DFT results

Formula & Case & Method & Remark & Result \\
\hline
tetragonal polymorph of Hf0.5Zr0.5O2 (P42/nmc) with germanium replacing 6.25% of the host cations & lattice-matched to the polar phase's (111) plane under +2% biaxial strain, own minimum-energy orientation, cation disorder from a single Hf15Zr15Ge2O64 SQS & r2SCAN+rVV10 & the tetragonal cell is distorted, and is tetragonal only on average & mean Bader charge of Ge 2.49 e; mean Bader charge of Hf 2.73 e; mean Bader charge of Zr 2.70 e; mean Bader charge of O -1.35 e \\
germanium-doped ZrO2, antipolar orthorhombic phase (Pbca), dopant concentration 6.25% of cation sites & lattice-matched to the polar phase's (111) plane under 0% biaxial strain, own minimum-energy orientation, cation disorder from a single Zr30Ge2O64 SQS & r2SCAN+rVV10 & - & mean Bader charge of Ge 2.48 e; mean Bader charge of Zr 2.69 e; mean Bader charge of O -1.34 e \\